Calculated properties

Calculations on WO(C2H4)F3* → WOF3* + C2H4* on W(110) with rev-vdW-DF2 yield a W-C bond length in the transition state (breaking bond) of 3.25 Å, an abs(ν_imag) at the TS, rigid slab of 288 cm-1, a Q_ads^TS (Bader, net) of -2.06 e and a ZPE difference between transition state and initial state of -0.05 eV.

Calculations on the splitting of W(CH3)5* into W(CH3)4* and CH3* on the tetragonal WSi2(112) surface with silicon as the outermost layer with rev-vdW-DF2 (remark: further bonds break past the saddle) yield a W-C bond length in the transition state (breaking bond) of 2.90 Å, an abs(ν_imag) at the TS, rigid slab of 86 cm-1, a Q_ads^TS (Bader, net) of -0.88 e and a ZPE difference between transition state and initial state of -0.03 eV.